ordered SiTe$_{1.5}$S$_{0.5}$ (space group Cm) was studied in r²SCAN+rVV10 and r²SCAN, where its mean LO phonon frequency ω$_{LO}$ equals 45 meV.
Valence-band holes in CuZn$_2$GaTe$_4$ (space group I$\bar{4}$2m) was studied in r²SCAN + spin-orbit coupling (remark: The undoped crystal's own electrons and holes change the coefficient by 10 μV/K or more up to 10¹⁸ per cm³ at 900 K, and the second set's often at heavier doping and lower temperature too. Those values hang on the gap, and on giving electrons and holes the same relaxation time. r2SCAN usually makes a gap too narrow. HSE06 gives these bands a gap of 1.54 eV), where its maximum PF/τ at 600 K with a Seebeck coefficient of at least 100 μV/K in magnitude equals 16 ×10¹⁰ W/(m K² s) and its maximum PF/τ at 900 K with a Seebeck coefficient of at least 100 μV/K in magnitude equals 33 ×10¹⁰ W/(m K² s).
Valence-band holes in ordered CuIn$_{0.5}$Al$_{0.5}$Se$_{0.5}$S$_{1.5}$ (space group P1) was studied in r²SCAN + spin-orbit coupling (remark: The undoped crystal's own electrons and holes change the coefficient by 10 μV/K or more up to 10¹⁸ per cm³ at 900 K, and the second set's often at heavier doping and lower temperature too. Those values hang on the gap, and on giving electrons and holes the same relaxation time. r2SCAN usually makes a gap too narrow. HSE06 gives these bands a gap of 1.87 eV), where its S (900 K, doping 1e+18 cm⁻³) equals 613 μV/K, its S (900 K, doping 1e+19 cm⁻³) equals 586 μV/K, its S (900 K, doping 1e+20 cm⁻³) equals 392 μV/K and its S (900 K, doping 1e+21 cm⁻³) equals 206 μV/K.
Within r²SCAN+U, LiMnO(PO$_4$) (space group P$\bar{1}$) is found to have an RMS atomic displacement (Li, a axis, 298 K) of 0.109 Å, a root mean square displacement (RMSD) of Li along the crystallographic b axis at 298 K of 0.116 Å, a r.m.s. amplitude of thermal vibration of Li along the c-axis at T = 298 K of 0.248 Å, an RMS atomic displacement (Mn, a axis, 298 K) of 0.060 Å, a root mean square displacement (RMSD) of Mn along the crystallographic b axis at 298 K of 0.060 Å and a r.m.s. amplitude of thermal vibration of Mn along the c-axis at T = 298 K of 0.052 Å.
Within r²SCAN + spin-orbit coupling, conduction-band electrons in Li$_4$Sr$_3$Sb$_4$ (space group Immm) (remark: The undoped crystal's own electrons and holes change the coefficient by 10 μV/K or more up to 10²⁰ per cm³ at 300 K, up to 10²⁰ at 600 K and up to 10²⁰ at 900 K, and the second set's often at heavier doping and lower temperature too. Those values hang on the overlap, and on giving electrons and holes the same relaxation time. r2SCAN can close a real gap. HSE06 gives these bands no gap) is found to have a maximum PF/τ at 300 K of 1.6 ×10¹⁰ W/(m K² s), a maximum PF/τ at 600 K of 5.1 ×10¹⁰ W/(m K² s) and a maximum PF/τ at 900 K of 9.0 ×10¹⁰ W/(m K² s).
Within r²SCAN+U, CrSnO$_4$ (space group C2/m) (at 600 K) is found to have a frequency below which phonons contribute 50% of κ$_L$ of 112 cm⁻¹ and a frequency below which phonons contribute 90% of κ$_L$ of 292 cm⁻¹.
CaSn$_4$Te$_5$ (space group Immm) was studied in r²SCAN + spin-orbit coupling (remark: The undoped crystal's own electrons and holes change the coefficient by 10 μV/K or more up to 10¹⁸ per cm³ at 600 K and up to 10¹⁹ at 900 K, and the second set's often at heavier doping and lower temperature too. Those values hang on the gap, and on giving electrons and holes the same relaxation time. r2SCAN usually makes a gap too narrow. HSE06 gives these bands a gap of 0.40 eV), where its undoped electrical conductivity over relaxation time along the c axis at 300 K equals 0.0022 ×10¹⁸ per Ω m s, its undoped electrical conductivity over relaxation time along the c axis at 600 K equals 0.095 ×10¹⁸ per Ω m s and its undoped electrical conductivity over relaxation time along the c axis at 900 K equals 0.52 ×10¹⁸ per Ω m s.
Sr$_2$Ca$_2$In$_2$N (space group I4$_1$/amd) was studied in r²SCAN, where its Drude plasma energy equals 2.3 eV, its ⟨v_F²⟩^(1/2) equals 0.45 ×10⁶ m/s, its density of states at the Fermi level for both spins equals 0.28 per eV per atom, its electron–phonon coupling constant λ equals 0.24, its transport electron-phonon coupling constant equals 0.26 and its phonon energy ħω where cumulative λ$_{tr}$(ω) reaches λ$_{tr}$/2 equals 9.1 meV.